First-principles data

formula; space group; system; functional; average nearest-neighbor outward relaxation at the defect site [Å]; largest displacement of a host atom [Å]
orthorhombic ordered Hf₀.₂₅Zr₀.₇₅O₂; #38; neutral Zr monovacancy (site 2 of 2), periodic cell with 24 atoms; PBEsol; 0.280; 0.357